Simulation summary

compound & symmetry & theory & shortest Pd–X distance (X any atom) [Å] \\
\hline
PdSi2Zr2 & #12 & r²SCAN & 2.400 \\
FePdNi & C2/m & r²SCAN & 2.562 \\
PdSe2 & C2/c & r²SCAN+D3(BJ) & 2.469 \\
InPd & #12 & r²SCAN & 2.681 \\